{"formula": "S on Si's site with added H near the interface of pseudomorphic Si0.75Ge0.25 on Si(001)", "case": "3.3 Å into the Si0.75Ge0.25 from interface 1", "xc": "HISS", "remark": "one site in one model; shallow levels aren't counted", "stable charge state across the Si0.75Ge0.25 band gap [e]": 1}